Crystal, Space group, System, Method, Remark, Result
C₁₀H₄Cl₂N₂S, "P1̄, #2", -, rVV10, doubtful, electron band mass 2.38 m₀
Ga₂NiCo₂RhFe₂, "P4̄m2, #115", -, SevenNet-l3i5 (machine-learned potential), -, cell volume per atom 12 Å³ per atom
K₃AsP₂, "C2/c, #15", "+1.6% uniaxial strain along [100], other dimensions held", optPBE-vdW, -, strain energy 0.697 meV/atom; longitudinal stress in uniaxial tension (+) or compression (−) 0.439 GPa
Mg₂PbCl₆, "P3̄1m, #162", -, PBEsol+SOC, -, calculated lowest direct band-gap energy E_dir 3.275 eV